formula & space group & theory & cell volume per atom [A^3/atom] \\
\hline
Y2SH4 & R-3m & PET-OMat-S+D3(BJ) (machine-learned potential) & 11.5 \\